Computed values

ZnMgCd$_2$S$_3$Te [Pm], neutral native sulfur interstitial, 32-atom cell, chemical potentials of the pure elements
functional: PET-OMAD-S (machine-learned potential)
defect formation enthalpy ΔH$_f$: 1.23 eV

Sb6STe8 [P-1]
functional: PBEsol0
calculated maximum gap around the Fermi energy: 0.696 eV
calculated E$_{LUMO}$ − E$_{HOMO}$: 0.696 eV

half-Heusler LuNiSb [F-43m], (110) surface, 8.7 Å film
functional: PBEsol
vacuum work function: 3.69 eV

Ni$_2$CoSi$_6$ [P$\bar{3}$m1], neutral silicon antisite on the nickel site, supercell of 36 atoms
functional: PBEsol
average outward relaxation of the first-neighbor shell around the defect: 0.095 angstrom
maximum atomic displacement in the host lattice: 0.103 angstrom